Calculated properties

| Formula | Space group | Method | Heat of formation [eV/atom] | measured |
|---|---|---|---|---|
| La$_8$Ac$_3$TlPo$_{12}$ | #164 | DFT-r2SCAN | -1.4 | - |
| MnAs$_2$ | #24 | DFT-r2SCAN | -0.1 | - |
| Zn3Sn4O7 | Cmc21 | DFT-HSE06 | -1.3 | - |
| Tl$_2$Si$_2$O$_7$ | #12 | DFT-r2SCAN | -2.0 | - |
| LaNdO$_2$(O$_2$) | #8 | DFT-r2SCAN | -3.1 | - |
| Mg$_2$ZnSe$_6$ | #14 | r²SCAN+rVV10 | -0.8 | - |
| AuO | #14 | DFT-r2SCAN | -0.1 | - |
| LiScPtSi | #216 | DFT-r2SCAN | -1.0 | - |
| (NH$_4$)$_2$SiF$_6$ (ammonium hexafluorosilicate) | #225 | rev-vdW-DF2 | -1.6 | formation enthalpy = -629.7 kcal/mol (298 K) |
| AgNbWO6 | F-43m | r²SCAN+U | -2.1 | - |
| KFePtO$_4$ | #26 | r²SCAN+U | -1.3 | - |
| (SF3)(BF4) | P63mc | r²SCAN+rVV10 | -2.4 | (SF3)(BF4) (phase not stated): formation enthalpy = -2025 kJ/mol (298 K) |